{"formula": "clean TiN(100) slab", "case": "Br atom (bonded to Si, and to Ti of the surface; one of 4 alike) of intact adsorbed SiBr4, surface concentration Γ = 0.86 nm⁻²", "xc": "r2SCAN+rVV10", "remark": "partly dissociated, with a bond stretched by over 18%; at best metastable, as a reacted form is lower", "Br-Si bond distance [angstrom]": 2.67, "d(Br–Ti_surf) [angstrom]": 2.60, "height along the surface normal, measured from the adsorbate-free slab's topmost heavy atom [angstrom]": 2.6}